{"formula": "bare Ru(0001) surface", "case": "reaction Ru(PhEt)(Et-chd) → Ru(PhEt)* + Et-chd* (Ru(PhEt)(Et-chd) = (1-ethyl-1,4-cyclohexadiene)(ethylbenzene)ruthenium) at a full inhibitor layer of 3-hexyne (bound by hexyne → C6H9* + ½ H2; 3.2 per nm²), less one molecule per cell,, simulation cell cross-section 1.57 nm²", "xc": "rev-vdW-DF2//r2SCAN+rVV10", "remark": "not checked against measurements; from a constrained structure, not a true saddle", "transition-state energy (relative to the separated reactants) [eV]": 4.24, "activation barrier (from the adsorbed state) [eV]": 4.82, "shift of the transition-state energy by the inhibitor (inhibited less uninhibited surface, each at its best site) [eV]": 5.90}
{"formula": "a-SiO2 with a surface OH coverage of 4.1 per nm²", "case": "reaction MoF6 → MoF5* + F* at a full inhibitor layer of butylphosphonic acid (bound by BuPO3H2 + OH* → PC4H10O3* + H2O; 3.4 per nm²), simulation cell cross-section 1.45 nm²", "xc": "HSE06-D3(BJ)//r2SCAN+rVV10", "remark": "not checked against measurements; an unconfirmed saddle; one patch of a glass that a learned potential made; the slab has a lower form", "transition-state energy (relative to the separated reactants) [eV]": 1.09, "activation barrier (from the adsorbed state) [eV]": 1.72}
{"formula": "bare W(110) surface", "case": "reaction HfI4 → HfI3* + I* at a full inhibitor layer of acetylacetone (enol) (bound by Hacac → C5H7O2* + ½ H2; 2.7 per nm²), simulation cell cross-section 1.48 nm²", "xc": "optB88-vdW//r2SCAN+rVV10", "remark": "not checked against measurements; from a constrained structure, not a true saddle", "transition-state energy (relative to the separated reactants) [eV]": 1.02, "activation barrier (from the adsorbed state) [eV]": 1.70, "shift of the transition-state energy by the inhibitor (inhibited less uninhibited surface, each at its best site) [eV]": 5.49}
{"formula": "hydrogenated amorphous silicon carbon nitride (SiCN:H) with 39 at.% H (model composition Si36N22C28H54)", "case": "reaction Si-C + HF → Si-F + H-C of one molecule with one Si-C bond, reaction at one 1.89 Å bond selected for a low product state, where the attacked Si has 1 H, 1 N and 2 C ligands and the departing C binds 1 H and 3 Si at 90°, 110° and 146° to that bond", "xc": "r2SCAN on r2SCAN+rVV10 geometries", "remark": "barely checked against measurements; the glass is a bond-switching model; probably about 0.2 eV too low, to judge by coupled cluster on molecules", "transition-state energy (relative to the free gas and the empty glass) [eV]": 0.72, "activation barrier (from the molecule's lowest state beside the bond) [eV]": 0.98}
{"formula": "amorphous Si3N4 with surface densities of 4.3 NH2 and 4.3 NH per nm²", "case": "reaction N-H* + Ru(EtCp)2 → N-Ru(EtCp)* + EtCpH (Ru(EtCp)2 = bis(ethylcyclopentadienyl)ruthenium) at a full inhibitor layer of butyltrihydroxysilane (bound by Si(nBu)(OH)3 + NH2* → SiC4H11O3* + NH3; 3.4 per nm²), simulation cell cross-section 1.16 nm²", "xc": "rev-vdW-DF2//r2SCAN+rVV10", "remark": "not checked against measurements; from a constrained structure, not a true saddle; its edge-sharing tetrahedra may be unusually reactive; one patch of a glass that a learned potential made; the slab has a lower form", "transition-state energy (relative to the separated reactants) [eV]": 5.74, "activation barrier (from the adsorbed state) [eV]": 6.61, "shift of the transition-state energy by the inhibitor (inhibited less uninhibited surface, each at its best site) [eV]": 4.12}
{"formula": "a-TiO2 with a surface OH coverage of 4.1 per nm²", "case": "reaction Ru(tmm)(CO)3 → Ru(tmm)(CO)2* + CO (Ru(tmm)(CO)3 = tricarbonyl(trimethylenemethane)ruthenium) at a full inhibitor layer of butylphosphonic acid (bound by BuPO3H2 + OH* → PC4H10O3* + H2O; 3.4 per nm²), simulation cell cross-section 1.46 nm²", "xc": "HSE06-D3(BJ)//r2SCAN+rVV10", "remark": "not checked against measurements; one patch of a glass that a learned potential made", "transition-state energy (relative to the separated reactants) [eV]": 1.71, "activation barrier (from the adsorbed state) [eV]": 2.46, "shift of the transition-state energy by the inhibitor (inhibited less uninhibited surface, each at its best site) [eV]": 0.90, "reaction energy (from the separated reactants to the adsorbed products) [eV]": 1.11, "reaction energy (from the separated reactants to the separated products) [eV]": 1.26}
{"formula": "amorphous SiO2 with one OH group to six Si (modelled as Si36O75H6)", "case": "reaction Si-O + H2O → Si-OH + H-O of one molecule with one Si-O bond, at one 1.64 Å bond picked for a low transition state, with the attacked Si bonded to 4 O, and the leaving O to 2 Si at an angle of 120° to the bond", "xc": "PBE0-D3(BJ) on r2SCAN+rVV10 geometries", "remark": "barely checked against measurements; the glass is a bond-switching model; probably about 0.2 eV too low, to judge by coupled cluster on molecules", "transition-state energy (relative to the free gas and the empty glass) [eV]": 0.39, "activation barrier (from the molecule's lowest state beside the bond) [eV]": 0.88}
{"formula": "bare Cu(111)", "case": "reaction HfI4 → HfI3* + I* at a full inhibitor layer of acetic acid (bound by AcOH → C2H3O2* + ½ H2; 6.7 per nm²), 1.48 nm² cell", "xc": "optB88-vdW//r2SCAN+rVV10", "remark": "not checked against measurements; a higher saddle may lie on the way; from a constrained structure, not a true saddle; the inhibitors move aside, over an unknown barrier; the top may be a constrained point on the way into the layer", "transition-state energy (relative to the separated reactants) [eV]": 0.15, "shift of the transition-state energy by the inhibitor (inhibited less uninhibited surface, each at its best site) [eV]": 2.11}
{"formula": "Si30C10O55H30 model of organosilicate glass (SiCOH) with a methyl-to-silicon ratio of 1:3", "case": "reaction Si-CH3 + NH3 → Si-NH2 + CH4 of one molecule with one Si-CH3 bond, lowest value found among bonds of this type", "xc": "rev-vdW-DF2 on r2SCAN+rVV10 geometries", "remark": "barely checked against measurements; the glass is a bond-switching model; probably about 0.2 eV too low, to judge by coupled cluster on molecules", "transition-state energy (relative to the free gas and the empty glass) [eV]": 1.88}
{"formula": "porous carbon-doped oxide (SiCOH) with a methyl-to-silicon ratio of 2:3 (Si27C18O45H54 supercell)", "case": "reaction Si-CH3 + HF → Si-F + CH4 of one molecule with one Si-CH3 bond, at one 1.84 Å bond picked for a low transition state, with the attacked Si bonded to O at 1.62, O at 1.62, O at 1.63 and C at 1.84 Å, and the leaving C to H at 1.09, H at 1.09, H at 1.10 and Si at 1.84 Å at angles of 110°, 111° and 111° to the bond", "xc": "rev-vdW-DF2 on r2SCAN+rVV10 geometries", "remark": "barely checked against measurements; the glass is a bond-switching model; probably about 0.2 eV too low, to judge by coupled cluster on molecules", "transition-state energy (relative to the free gas and the empty glass) [eV]": 1.27, "activation barrier (from the molecule's lowest state beside the bond) [eV]": 1.72}
{"formula": "a-HfO2 with a surface OH coverage of 6.7 per nm²", "case": "reaction O-H* + Hf(MeCp)2Me2 → O-Hf(MeCp)2Me* + CH4 (Hf(MeCp)2Me2 = dimethylbis(methylcyclopentadienyl)hafnium) at a full inhibitor layer of acetic acid (bound by AcOH + OH* → C2H3O2* + H2O; 6.7 per nm²), less one molecule per cell,, simulation cell cross-section 1.19 nm²", "xc": "ωB97M-V//r2SCAN+rVV10", "remark": "not checked against measurements; a surface atom is drawn up, over an unknown barrier; an unconfirmed saddle; one patch of a glass that a learned potential made", "transition-state energy (relative to the separated reactants) [eV]": 0.58, "activation barrier (from the adsorbed state) [eV]": 1.53, "shift of the transition-state energy by the inhibitor (inhibited less uninhibited surface, each at its best site) [eV]": 1.01}
{"formula": "pristine (100) surface of TiN", "case": "reaction MoO2Cl2 → MoO2Cl* + Cl* at a full inhibitor layer of benzotriazole (bound by benzotriazole → C6H4N3* + ½ H2; 5.0 per nm²), simulation cell cross-section 1.78 nm²", "xc": "r2SCAN+rVV10", "remark": "not checked against measurements; its electronic state is in doubt", "transition-state energy (relative to the separated reactants) [eV]": 2.24, "activation barrier (from the adsorbed state) [eV]": 2.72, "shift of the transition-state energy by the inhibitor (inhibited less uninhibited surface, each at its best site) [eV]": 6.19}
{"formula": "bare Mo(110) surface", "case": "reaction MoCl5 → MoCl4* + Cl* at a full inhibitor layer of HCOOH (bound by HCOOH → CHO2* + ½ H2; 7.2 per nm²), less one molecule per cell,, simulation cell cross-section 1.54 nm²", "xc": "optB88-vdW//r2SCAN+rVV10", "remark": "not checked against measurements; from a constrained structure, not a true saddle; the inhibitors move aside, over an unknown barrier", "transition-state energy (relative to the separated reactants) [eV]": -1.47, "activation barrier (from the adsorbed state) [eV]": 0.80}
{"formula": "a-Al2O3 with a surface OH coverage of 7.2 per nm²", "case": "reaction O-H* + AlMe3 → O-AlMe2* + CH4 (AlMe3 = trimethylaluminium) at a full inhibitor layer of (dimethylamino)trimethylsilane (bound by SiMe3(NMe2) + H* → SiC3H9* + C2H7N; 2.7 per nm²), less one molecule per cell,, simulation cell cross-section 1.11 nm²", "xc": "optB88-vdW//r2SCAN+rVV10", "remark": "not checked against measurements; one patch of a glass that a learned potential made; the slab has a lower form", "transition-state energy (relative to the separated reactants) [eV]": -1.64, "activation barrier (from the adsorbed state) [eV]": 0.21, "shift of the transition-state energy by the inhibitor (inhibited less uninhibited surface, each at its best site) [eV]": -0.16, "reaction energy (from the separated reactants to the adsorbed products) [eV]": -3.76, "reaction energy (from the separated reactants to the separated products) [eV]": -3.41}
{"formula": "phosphosilicate glass with one P to eight Si (modelled as Si32P4O74)", "case": "reaction P=O + HF → P(F)-OH of one molecule with one P=O bond, at one 1.45 Å bond picked for a low product, with the attacked P bonded to 4 O, and the double bond's O to 1 P", "xc": "r2SCAN on r2SCAN+rVV10 geometries", "remark": "barely checked against measurements; the glass is a bond-switching model; probably about 0.2 eV too low, to judge by coupled cluster on molecules", "transition-state energy (relative to the free gas and the empty glass) [eV]": 0.45, "activation barrier (from the molecule's lowest state beside the bond) [eV]": 1.03}
{"formula": "vitreous Na2Si2O5", "case": "reaction Na-O + H2O → Na-OH + H-O of one molecule with one Na-O bond, average of 3 typical bonds", "xc": "r2SCAN on r2SCAN+rVV10 geometries", "remark": "barely checked against measurements; a learned potential made the glass; probably about 0.2 eV too low, to judge by coupled cluster on molecules; the search is unsure in glasses with a metal; many such bonds gave no path; at some sites the attacked bond doesn't fully break", "transition-state energy (relative to the free gas and the empty glass) [eV]": 0.64}
{"formula": "amorphous Zn2SiO4", "case": "reaction Si-O + HF → Si-F + H-O of one molecule with one Si-O bond, at one 1.64 Å bond picked for a low transition state, with the attacked Si bonded to 4 O, and the leaving O to 1 Si and 2 Zn at angles of 108° and 125° to the bond", "xc": "PBE0-D3(BJ) on r2SCAN+rVV10 geometries", "remark": "barely checked against measurements; a learned potential made the glass; other bonds change too; probably about 0.2 eV too low, to judge by coupled cluster on molecules; the search is unsure in glasses with a metal; includes a lasting rearrangement of the glass; a higher saddle may lie on the way", "transition-state energy (relative to the free gas and the empty glass) [eV]": -0.19}
{"formula": "hydrogenated amorphous silicon, with 10% H (modelled as H12Si108)", "case": "reaction Si-Si + H2 → Si-H + H-Si of one molecule with one Si-Si bond, at one 2.36 Å bond picked as typical, with the attacked Si bonded to 4 Si, and the leaving Si to 4 Si at angles of 88°, 102° and 111° to the bond", "xc": "r2SCAN+rVV10", "remark": "barely checked against measurements; a learned potential made the glass; other bonds change too; some cells of the glass have a lower form; probably about 0.2 eV too low, to judge by coupled cluster on molecules", "transition-state energy (relative to the free gas and the empty glass) [eV]": 2.00}
{"formula": "borosilicate glass with four B to 15 Si (modelled as Si30B8O72)", "case": "reaction Si-O + H2O → Si-OH + H-O of one molecule with one Si-O bond, at one 1.62 Å bond picked as typical, with the attacked Si bonded to 4 O, and the leaving O to 2 Si at an angle of 136° to the bond", "xc": "r2SCAN on r2SCAN+rVV10 geometries", "remark": "barely checked against measurements; the glass is a bond-switching model; probably about 0.2 eV too low, to judge by coupled cluster on molecules; the highest of 2 saddles", "transition-state energy (relative to the free gas and the empty glass) [eV]": 1.44, "activation barrier (from the molecule's lowest state beside the bond) [eV]": 1.34}
{"formula": "vitreous HfAl2O5", "case": "reaction Al-O + NH3 → Al-NH2 + H-O of one molecule with one Al-O bond, average of 3 typical bonds", "xc": "PBE0-D3(BJ) on r2SCAN+rVV10 geometries", "remark": "barely checked against measurements; a learned potential made the glass; probably about 0.2 eV too low, to judge by coupled cluster on molecules; the search is unsure in glasses with a metal; at some sites the attacked bond doesn't fully break; at some sites a higher saddle may lie on the way", "transition-state energy (relative to the free gas and the empty glass) [eV]": 2.54}